- amorphous Si<sub>3</sub>N<sub>4</sub> with 4.3 NH<sub>2</sub>/nm² and 4.3 NH/nm² vs amorphous SiO<sub>2</sub> with 4.1 OH/nm², initial uptake of (cyclopentadienyl)trimethoxohafnium with no inhibitor, precursor gas at 10 Pa: transition-state theory on HSE06-D3(BJ)//r2SCAN+rVV10 (no better than guessing on published processes) (remark: r2SCAN+rVV10 missed its lab check on sticking probabilities; first steps on ideal surfaces, not a film's selectivity; one patch of a glass that a learned potential made; the slab has a lower form; this approach missed its lab check on selectivity) log10 of the Si<sub>3</sub>N<sub>4</sub>/SiO<sub>2</sub> uptake rate ratio at 150 °C -2.1, log10 of the Si<sub>3</sub>N<sub>4</sub>/SiO<sub>2</sub> uptake rate ratio at 250 °C -3.4, log10 of the Si<sub>3</sub>N<sub>4</sub>/SiO<sub>2</sub> uptake rate ratio at 350 °C -3.9